crystal	symmetry	system	theory	remark	theoretical gap at face [eV]
CdSbS₂Br	C2/m	(100) surface plane, Sb-terminated, with S beneath	DFT-r2SCAN	-	1.07
InAlSb2	I-42d	(110) surface, ending in Sb over InAl	r2SCAN+rVV10	-	0.96
corundum-type indium(III) sulfide	-	(011̄2) surface plane, S-terminated, with In beneath	DFT-r2SCAN	-	1.01
bismuth metasilicate	Cmc2₁	(310) surface plane, O-terminated, with O beneath	DFT-r2SCAN	-	2.82
iridium trifluoride	R3̄c	(101̄0) surface plane, IrF₃-terminated, with IrF₃ beneath	DFT-r2SCAN	-	0.53
BaAg₂TiS₄	I222	(010) surface plane, terminated by 2 S, with BaAg₂Ti beneath	DFT-r2SCAN	-	0.59
LiGaBr4	P21/c	(001) surface, ending in Br over Br and Li	r2SCAN+rVV10	-	3.98
high-temperature lanthanum borate	-	(101̄) surface plane, terminated by 2 O, with B beneath	DFT-r2SCAN	-	4.74
CaYCuSe₂S	Cmcm	(001) surface plane, terminated by half a layer of CaCuS, with Se beneath	DFT-r2SCAN	-	1.08
monoclinic InPO₄·2H₂O	-	(001) surface plane, terminated by H (out of OH₂), with OH (out of OH₂), O, O, P, InOH, O₂H, O₂H, InOH, P, O, O and OH₂ beneath	DFT-r2SCAN	-	4.10
Hf₃Sn₂S₈	C2/m	(311̄) surface plane, S-terminated, with S and Hf beneath	DFT-r2SCAN	-	0.88
CaBiS₂F	P4/nmm	(112) surface plane, CaS-terminated, with Bi beneath	r2SCAN+rVV10	-	0.91
BaNi₃V₂O₈(OH)₂	R3̄m	(0001) surface plane, terminated by half a layer of BaO₂, with H beneath	r2SCAN+U	-	2.73
NaPrTe₂	Fd3̄m	(210) surface plane, terminated by Pr₀.₅Te₀.₅ (out of NaPrTe₂), with NaPr₀.₅Te₁.₅ (out of NaPrTe₂) and NaPrTe₂ beneath	r2SCAN+rVV10	4f levels left out	1.29
Ho3GaO6	Cmc21	(100) surface, ending in half a plane of O over Ho, half a plane of O and HoGaO2	DFT-r2SCAN	4f levels left out	3.59
SrV₃O₈	C2/m	(101) surface plane, terminated by 2 O, with 2 O and V beneath	r2SCAN+U	-	0.95
DyPS₄	I4₁/acd	(101) surface plane, terminated by 3 S, with Dy₂S₂ beneath	DFT-r2SCAN	4f levels left out	2.57
RbLuS₂	R3̄m	(101̄4) surface plane, S-terminated, with RbLu beneath	r2SCAN+rVV10	-	2.57
K2NiF4-type calcium orthogermanate	-	(110) surface plane, terminated by half a layer of O, with Ca₂GeO₂ beneath	DFT-r2SCAN	-	3.56
SrS2	I4/mcm	(112) surface, ending in half a plane of Sr2S2 over S	DFT-r2SCAN	-	1.67
Ba₄Cu₂O₇	P2₁/c	(001) surface plane, O-terminated, with Ba, O and Cu beneath	DFT-r2SCAN	-	0.77
C₇H₅LaO₇S	P1̄	(010) surface plane, O-terminated, with 2 H beneath	r2SCAN+rVV10	-	3.42
perovskite SrBiO₃	-	(101̄) surface plane, O-terminated, with O and O beneath	DFT-r2SCAN	-	0.52
hexagonal plutonium trihydride	P6₃/mmc	(0001) surface plane, H-terminated, with PuH beneath	DFT-r2SCAN	-	0.17
Lu₂TiO₅	Pnma	(101) surface plane, O-terminated, with Ti, Lu, O, 2 O, O, O, Ti, Lu, LuO and O beneath	DFT-r2SCAN	-	2.86
BaInNbO5	C2/c	(110) surface, ending in O over Ba	DFT-r2SCAN	-	3.06
BaCoS2	P-1	(001) surface, ending in BaCoS2 over BaCoS2, pattern: 1 of 2 that end so	DFT-r2SCAN	-	0.40
C₂₆H₂₈CdN₄O₈	P1̄	(010) surface plane, H-terminated, with half a layer of H, CH, C₂ON, CH (out of CH₂), H (out of CH₂), C, C, C, C, H, half a layer of H, CN and H beneath	r2SCAN+rVV10	-	2.93
chalcostibite copper antimony disulfide	-	(102) surface plane, S-terminated, with 2 Cu beneath	r2SCAN+rVV10	-	0.71
BaY₂Si₂O₇F₂	P1̄	(103̄) surface plane, terminated by half a layer of O, with half a layer of O and F beneath	DFT-r2SCAN	-	4.76
BaZn2Si2O7	Cmcm	(110) surface, ending in 2 O over Si	DFT-r2SCAN	-	3.52
LaPdSbO6	P-31c	(10-12) surface, ending in 2 O over 2 O and PdSb	DFT-r2SCAN	-	0.91